DFT results

| Crystal | System | Method | Remark | Result |
|---|---|---|---|---|
| a free-standing (111) film of 5 cation layers cut from cubic (fluorite, Fm-3m) CeO2 | with 3 NH3 taken up on each face per 51 Å² cell | r2SCAN+rVV10 | not checked against measurements | ⟨d_bond⟩ in cation layer 1 from the surface (both faces averaged) 2.356 Å; ⟨d_bond⟩ in cation layer 2 from the surface (both faces averaged) 2.349 Å; ⟨d_bond⟩ in cation layer 3 from the surface (both faces averaged) 2.350 Å |
| 9-cation-layer α-Ga2O3(10-10) slab (corundum, R-3c) in vacuum | indexed on a 5.0 × 5.0 × 13.4 Å cell, bare | r2SCAN+rVV10 | not checked against measurements | ⟨d_bond⟩ in cation layer 1 from the surface (both faces averaged) 1.869 Å; ⟨d_bond⟩ in cation layer 2 from the surface (both faces averaged) 1.984 Å; ⟨d_bond⟩ in cation layer 3 from the surface (both faces averaged) 1.972 Å; ⟨d_bond⟩ in cation layer 4 from the surface (both faces averaged) 1.985 Å; ⟨d_bond⟩ in cation layer 5 from the surface (both faces averaged) 1.984 Å |